Relaxed structures from a DFT study of atomic Si adsorbed on Ru/Si-terminated CsCl-type RuSi(110) precovered with 6.2 P per nm²

They can include metastable forms and reference structures, such as a clean host or a free molecule. Learned potentials proposed many of the starting structures, and made any amorphous part.

A slab (P6Ru32Si33), relaxed in rev-vdW-DF2 with the first 32 atoms held:
71
Lattice="10.1525 0 0 -3.3842 9.5719 0 0 0 22.5" pbc="T T F"
Ru 0.846 1.196 6
Si 3.384 1.196 6
Ru 5.922 1.196 6
Si 8.46 1.196 6
Si 0 3.59 6
Ru 2.538 3.59 6
Si 5.076 3.59 6
Ru 7.614 3.59 6
Ru -0.846 5.982 6
Si 1.692 5.982 6
Ru 4.23 5.982 6
Si 6.768 5.982 6
Si -1.692 8.375 6
Ru 0.846 8.375 6
Si 3.384 8.375 6
Ru 5.922 8.375 6
Si 0 0 8.072
Ru 2.538 0 8.072
Si 5.076 0 8.072
Ru 7.614 0 8.072
Ru -0.846 2.393 8.072
Si 1.692 2.393 8.072
Ru 4.23 2.393 8.072
Si 6.768 2.393 8.072
Si -1.692 4.786 8.072
Ru 0.846 4.786 8.072
Si 3.384 4.786 8.072
Ru 5.922 4.786 8.072
Ru -2.538 7.179 8.072
Si 0 7.179 8.072
Ru 2.538 7.179 8.072
Si 5.076 7.179 8.072
Ru 0.824 1.165 10.094
Ru 5.902 1.21 10.141
Ru 2.553 3.599 10.106
Ru 7.606 3.594 10.129
Ru -0.84 6.006 10.109
Ru 0.879 8.365 10.147
Ru 5.921 8.37 10.115
Si 3.325 1.237 10.178
Si 8.465 1.169 10.175
Si 0.026 3.517 10.165
Si 5.087 3.574 10.166
Si 1.668 5.992 10.182
Ru 4.226 5.965 10.173
Si 6.76 6.017 10.159
Si -1.696 8.391 10.188
Si 3.413 8.354 10.178
Si 5.07 0.009 12.096
Ru 0.772 4.707 12.145
Si -1.694 4.834 12.054
Ru 2.573 0.113 12.183
Ru -0.815 2.374 12.184
Si 6.81 2.35 12.219
Si 3.302 4.77 12.152
Si -0.009 7.209 12.229
Si 5.095 7.164 12.21
Ru 7.57 7.159 12.195
Ru 4.194 9.472 12.187
Si 0.017 0.009 12.27
Ru 4.236 2.453 12.277
Ru 5.983 4.784 12.284
Ru 2.542 7.114 12.325
Si 1.662 2.351 12.662
P -0.794 3.958 14.039
P 4.057 0.714 14.059
P 4.557 4.147 14.133
P 7.485 5.568 14.088
P 2.696 8.923 14.053
P 2.943 5.78 14.401
Si 1.504 3.929 14.509

A slab (P6Ru32Si33), relaxed in rev-vdW-DF2 with the first 32 atoms held:
71
Lattice="10.1525 0 0 -3.3842 9.5719 0 0 0 22.5" pbc="T T F"
Ru 0.846 1.196 6
Si 3.384 1.196 6
Ru 5.922 1.196 6
Si 8.46 1.196 6
Si 0 3.59 6
Ru 2.538 3.59 6
Si 5.076 3.59 6
Ru 7.614 3.59 6
Ru -0.846 5.982 6
Si 1.692 5.982 6
Ru 4.23 5.982 6
Si 6.768 5.982 6
Si -1.692 8.375 6
Ru 0.846 8.375 6
Si 3.384 8.375 6
Ru 5.922 8.375 6
Si 0 0 8.072
Ru 2.538 0 8.072
Si 5.076 0 8.072
Ru 7.614 0 8.072
Ru -0.846 2.393 8.072
Si 1.692 2.393 8.072
Ru 4.23 2.393 8.072
Si 6.768 2.393 8.072
Si -1.692 4.786 8.072
Ru 0.846 4.786 8.072
Si 3.384 4.786 8.072
Ru 5.922 4.786 8.072
Ru -2.538 7.179 8.072
Si 0 7.179 8.072
Ru 2.538 7.179 8.072
Si 5.076 7.179 8.072
Ru 0.833 1.188 10.108
Si 3.349 1.201 10.146
Ru 5.907 1.198 10.125
Ru 2.554 3.588 10.131
Ru 7.608 3.604 10.125
Ru 4.236 5.968 10.131
Si 6.752 6.013 10.146
Ru 5.926 8.39 10.108
Si 8.468 1.191 10.185
Si 0.019 3.555 10.154
Si 5.106 3.568 10.151
Ru -0.839 5.993 10.185
Si 1.681 5.99 10.159
Si -1.705 8.385 10.221
Ru 0.838 8.365 10.186
Si 3.423 8.368 10.154
Si 5.064 0.007 12.103
Si 3.41 4.768 12.096
Si 8.451 4.798 12.104
Ru 2.439 0.114 12.245
Si 1.703 2.393 12.234
Ru 4.249 2.39 12.246
Si 6.819 2.357 12.226
Ru -0.789 2.454 12.176
Ru 5.93 4.769 12.246
Si 5.079 7.168 12.234
Ru 7.473 7.234 12.246
Ru 4.191 9.497 12.176
Si 10.074 0.056 12.291
Ru 0.915 4.745 12.252
Si 0.126 7.085 12.32
Ru 2.598 7.126 12.252
P -0.686 4.087 14.047
P 2.684 8.854 14.047
P 4.035 0.692 14.07
P 4.418 4.054 14.062
P 2.403 5.479 14.074
P 7.46 5.535 14.07
Si -1.066 7.936 14.121

A slab (P6Ru32Si33), relaxed in rev-vdW-DF2 with the first 32 atoms held:
71
Lattice="10.1525 0 0 -3.3842 9.5719 0 0 0 22.5" pbc="T T F"
Ru 0.846 1.196 6
Si 3.384 1.196 6
Ru 5.922 1.196 6
Si 8.46 1.196 6
Si 0 3.59 6
Ru 2.538 3.59 6
Si 5.076 3.59 6
Ru 7.614 3.59 6
Ru -0.846 5.982 6
Si 1.692 5.982 6
Ru 4.23 5.982 6
Si 6.768 5.982 6
Si -1.692 8.375 6
Ru 0.846 8.375 6
Si 3.384 8.375 6
Ru 5.922 8.375 6
Si 0 0 8.072
Ru 2.538 0 8.072
Si 5.076 0 8.072
Ru 7.614 0 8.072
Ru -0.846 2.393 8.072
Si 1.692 2.393 8.072
Ru 4.23 2.393 8.072
Si 6.768 2.393 8.072
Si -1.692 4.786 8.072
Ru 0.846 4.786 8.072
Si 3.384 4.786 8.072
Ru 5.922 4.786 8.072
Ru -2.538 7.179 8.072
Si 0 7.179 8.072
Ru 2.538 7.179 8.072
Si 5.076 7.179 8.072
Ru 0.816 1.204 10.149
Ru 5.921 1.189 10.148
Si 0.029 3.583 10.13
Ru 7.621 3.593 10.148
Ru -0.828 5.967 10.138
Ru 0.867 8.364 10.138
Si 3.4 8.35 10.13
Ru 5.906 8.401 10.149
Si 3.353 1.201 10.158
Si 8.46 1.197 10.182
Ru 2.547 3.593 10.154
Si 5.099 3.573 10.151
Si 1.672 5.997 10.16
Ru 4.23 5.973 10.154
Si 6.753 6.011 10.158
Si -1.695 8.377 10.193
Si -1.683 4.78 12.122
Si 3.392 4.78 12.108
Si 1.701 9.565 12.122
Ru 2.584 0.094 12.181
Si 1.69 2.389 12.241
Si 6.769 2.393 12.184
Ru 7.541 7.104 12.181
Si -0.053 7.216 12.214
Si 5.079 7.183 12.241
Ru -0.831 2.39 12.279
Ru 4.249 2.401 12.269
Ru 0.848 4.778 12.267
Ru 5.921 4.765 12.27
Ru 2.547 7.18 12.267
Si -3.3 9.513 12.267
Ru 4.239 9.559 12.28
P 4.049 0.705 14.073
P -0.687 4.088 14.097
P 4.4 4.068 14.078
P 2.381 5.496 14.067
P 7.453 5.52 14.073
P 2.685 8.857 14.097
Si 8.705 1.024 14.248

A slab (P6Ru32Si33), relaxed in rev-vdW-DF2 with the first 32 atoms held:
71
Lattice="10.1525 0 0 -3.3842 9.5719 0 0 0 22.5" pbc="T T F"
Ru 0.846 1.196 6
Si 3.384 1.196 6
Ru 5.922 1.196 6
Si 8.46 1.196 6
Si 0 3.59 6
Ru 2.538 3.59 6
Si 5.076 3.59 6
Ru 7.614 3.59 6
Ru -0.846 5.982 6
Si 1.692 5.982 6
Ru 4.23 5.982 6
Si 6.768 5.982 6
Si -1.692 8.375 6
Ru 0.846 8.375 6
Si 3.384 8.375 6
Ru 5.922 8.375 6
Si 0 0 8.072
Ru 2.538 0 8.072
Si 5.076 0 8.072
Ru 7.614 0 8.072
Ru -0.846 2.393 8.072
Si 1.692 2.393 8.072
Ru 4.23 2.393 8.072
Si 6.768 2.393 8.072
Si -1.692 4.786 8.072
Ru 0.846 4.786 8.072
Si 3.384 4.786 8.072
Ru 5.922 4.786 8.072
Ru -2.538 7.179 8.072
Si 0 7.179 8.072
Ru 2.538 7.179 8.072
Si 5.076 7.179 8.072
Ru 0.845 1.195 10.143
Ru 5.909 1.205 10.13
Ru 7.601 3.599 10.132
Ru -0.834 5.972 10.13
Ru 4.226 5.976 10.147
Ru 0.859 8.366 10.131
Ru 5.932 8.389 10.11
Si 3.352 1.203 10.168
Si 8.464 1.194 10.189
Si 0.017 3.561 10.169
Ru 2.545 3.599 10.16
Si 5.105 3.569 10.162
Si 1.663 6.002 10.161
Si 6.748 6.005 10.157
Si -1.695 8.378 10.189
Si 3.412 8.364 10.156
Si 3.386 4.789 12.117
Si 8.466 4.764 12.099
Si 1.67 9.57 12.099
Ru 2.56 0.067 12.194
Ru -0.79 2.435 12.195
Si 6.83 2.354 12.229
Si 5.055 7.149 12.242
Ru 7.54 7.105 12.169
Si -0.057 7.224 12.228
Ru 4.185 9.477 12.169
Si 6.71 9.49 12.238
Ru 4.269 2.393 12.267
Si 1.74 2.46 12.29
Ru 0.834 4.823 12.267
Ru 5.916 4.77 12.267
Ru 2.526 7.167 12.267
P 4.058 0.686 14.068
Si 0.81 1.145 14.117
P -0.705 4.054 14.068
P 4.399 4.065 14.073
P 2.366 5.503 14.073
P 7.467 5.511 14.051
P 2.707 8.876 14.051

A slab (P6Ru32Si33), relaxed in rev-vdW-DF2 with the first 32 atoms held:
71
Lattice="10.1525 0 0 -3.3842 9.5719 0 0 0 22.5" pbc="T T F"
Ru 0.846 1.196 6
Si 3.384 1.196 6
Ru 5.922 1.196 6
Si 8.46 1.196 6
Si 0 3.59 6
Ru 2.538 3.59 6
Si 5.076 3.59 6
Ru 7.614 3.59 6
Ru -0.846 5.982 6
Si 1.692 5.982 6
Ru 4.23 5.982 6
Si 6.768 5.982 6
Si -1.692 8.375 6
Ru 0.846 8.375 6
Si 3.384 8.375 6
Ru 5.922 8.375 6
Si 0 0 8.072
Ru 2.538 0 8.072
Si 5.076 0 8.072
Ru 7.614 0 8.072
Ru -0.846 2.393 8.072
Si 1.692 2.393 8.072
Ru 4.23 2.393 8.072
Si 6.768 2.393 8.072
Si -1.692 4.786 8.072
Ru 0.846 4.786 8.072
Si 3.384 4.786 8.072
Ru 5.922 4.786 8.072
Ru -2.538 7.179 8.072
Si 0 7.179 8.072
Ru 2.538 7.179 8.072
Si 5.076 7.179 8.072
Ru 0.846 1.177 10.132
Ru 5.914 1.207 10.12
Ru 2.519 3.594 10.12
Si 5.12 3.59 10.148
Ru 7.606 3.605 10.137
Ru -0.825 5.966 10.137
Ru 4.229 5.984 10.143
Ru 0.867 8.365 10.144
Ru 5.923 8.391 10.122
Si 3.359 1.207 10.163
Si 8.45 1.184 10.202
Si 0.008 3.543 10.161
Si 1.665 5.992 10.15
Si 6.764 6.026 10.163
Si -1.691 8.396 10.199
Si 3.408 8.383 10.155
Si 5.061 0.047 12.129
Si 3.345 4.787 12.058
Si 8.46 4.782 12.098
Ru 2.616 0.087 12.216
Ru -0.793 2.41 12.19
Si 1.725 2.371 12.226
Ru 4.298 2.509 12.161
Si -0.038 7.189 12.205
Si 5.086 7.196 12.227
Ru 7.575 7.174 12.179
Ru 4.163 9.479 12.187
Ru 0.85 4.752 12.274
Ru 5.937 4.831 12.277
Ru 2.517 7.121 12.282
Si 6.759 9.563 12.304
Si 6.84 2.369 12.396
P 7.508 5.56 14.05
P -0.706 4.043 14.057
P 4.44 4.172 14.05
P 2.321 5.476 14.094
P 2.641 8.729 14.128
P 3.971 0.192 14.31
Si 5.417 2.02 14.447
